First-principles data

Crystal & Symmetry & Method & Density [g/cm³] & Cohesive energy [eV/atom] \\
\hline
tetragonal NiKO2 & I-42d, #122 & r²SCAN & 3.66 & 4.07 \\